- Ni-Au-In-Bi compound Ni<sub>3</sub>AuInBi [P3m1, #156]: SevenNet-0 (machine-learned potential) elastic constant C44 7.96 GPa, Poisson's ratio (Hill average) 0.453, longitudinal speed of sound in a polycrystal 3.371 km/s, transverse speed of sound in a polycrystal 0.984 km/s, elastic Debye temperature 132.3 K
- Ru-Ni-Cu compound Ru<sub>2</sub>NiCu [P4/mmm, #123], (110) surface, 3.6 Å thick layer: PBEsol surface energy 2.6 J/m²
- Ca-Cu-Zn compound CaCu<sub>2</sub>Zn<sub>2</sub> [I4/mmm, #139], (100) surface, 6.2 Å thick layer: PBEsol work function 3.7 eV
- Zr<sub>6</sub>C<sub>5</sub> (zirconium carbide) [C2/m, #12], (110) surface, 9.5 Å thick layer: HSE06 density of states within about 0.2 eV of the Fermi level 0.355 states/eV per atom
- Ti<sub>3</sub>AlO (titanium aluminum oxide) [Cmcm, #63], (110) surface, 8.7 Å thick layer: HSE06 (remark: doubtful: it includes the strain energy of another functional's geometry) surface energy 2.2 J/m²
- Ta<sub>2</sub>MoSe<sub>4</sub>Te<sub>2</sub> [P3m1, #156]: r2SCAN+SOC density of states within about 0.4 eV of the Fermi level 0.532 states/eV per atom
- Ca3Au2Zn2Sb4 [P-3m1]: PBEsol+D3(BJ) density of states within about 0.4 eV of the Fermi level 0.130 states/eV per atom
- Co-Pd-Cu-Sn compound CoPd<sub>5</sub>Cu<sub>6</sub>Sn<sub>4</sub> [Fmmm, #69]: PBEsol+DMFT largest lasting moment of a d shell in the paramagnet 1.139 μB, largest instantaneous moment of a d shell 1.655 μB, mass enhancement of the quasiparticles 1.942
- BaAu<sub>2</sub>GeTe<sub>4</sub> [I222, #23]: r2SCAN+SOC (remark: doubtful: it includes the strain energy of another functional's geometry) formation energy -0.6 eV per atom
- W-Cr compound WCr [Imma, #74], (001) surface, 4.3 Å thick layer: r2SCAN+rVV10 work function 4.8 eV
- LaRu [P63/mmc]: HSE06 density of states within about 0.2 eV of the Fermi level 0.352 states/eV per atom, mean Fermi velocity 8.313 10⁵ m/s
- ScPtAgZn, (110) film, about 9 Å thick: LDA (remark: doubtful) density of states within about 0.2 eV of the Fermi level 0.485 states/eV per atom
- Hf2WIrO8 [Cmm2]: PBEsol formation energy -2.4 eV per atom
- Ni-Bi compound NiBi<sub>3</sub> [Pnma, #62]: r2SCAN volume 28 Å³ per atom
- Mg<sub>2</sub>Pb<sub>3</sub>S<sub>3</sub>Se<sub>2</sub> [Cm, #8], neutral Pb vacancy (site 1 of 3), 30-atom cell, μ<sub>i</sub> = μ<sub>i</sub>(pure element): optB86b-vdW (remark: doubtful: it includes the strain energy of another functional's geometry) formation energy 2.3 eV
- Nb<sub>2</sub>SC MAX phase, neutral C vacancy, 32-site supercell: rSCAN density of states within about 0.4 eV of the Fermi level 0.397 states/eV per atom
- Co-Cu-In-Bi compound CoCuInBi [Pmc2<sub>1</sub>, #26], (110) surface, 9.7 Å thick layer: WC (remark: doubtful: it includes the strain energy of another functional's geometry) surface energy 1.1 J/m²
- TiAlTa<sub>2</sub>C<sub>4</sub> (titanium aluminum tantalum carbide) [P2/m, #10]: r2SCAN lattice constant a 5.361 Å, lattice constant b 3.104 Å, lattice constant c 5.382 Å
- SrAl<sub>3</sub>Si (strontium aluminum silicide) [I4mm, #107], neutral Sr vacancy, 45-atom cell, μ<sub>i</sub> = μ<sub>i</sub>(pure element): PET-MAD-S 1.6 (machine-learned potential) formation energy 2.4 eV
- ScInAl2N4 [C2/m], (010) surface, 7.6 Å film: HISS computed band gap 1.2 eV
- Sc3CuO [Cmcm], (110) surface, 9.4 Å film: HSE06 (remark: doubtful: it includes the strain energy of another functional's geometry) surface energy 1.4 J/m²
- delta-FeAl<sub>3</sub>Si<sub>2</sub> [Pbcn, #60], Mn-for-Fe substitution, 1-in-4 replacement: r2SCAN substitution energy 0.2 eV
- BaGaTaO<sub>5</sub> (barium gallium tantalum oxide) [C2/c, #15], (110) surface, 10.7 Å thick layer: rev-vdW-DF2 electron affinity 1.9 eV
- Ag-Cu-Al compound Ag<sub>2</sub>CuAl<sub>2</sub> [R3m, #160]: HSE06 (remark: doubtful: it includes the strain energy of another functional's geometry) formation energy 0.0 eV per atom